DFT results

| formula | symmetry | theory | result |
|---|---|---|---|
| AgAu<sub>3</sub> | I4/mmm | r2SCAN meta-GGA | formation energy from the elements -0.1 eV/atom |
| barium hydride nitride (Ba<sub>2</sub>NH) | P-3m1 | r²SCAN+rVV10 | crystal density 5.35 g/cm³; energy above the convex hull of competing phases -40 meV atom⁻¹; atomisation energy per atom 3.63 eV/atom |
| Nb2CAs MAX phase | P63/mmc | r2SCAN meta-GGA | signed spin polarisation of the current (majority +, minority −) 0.0 % |
| CrSeCl | F-43m | HSE06 hybrid DFT | computed E<sub>g</sub> 2.2 eV |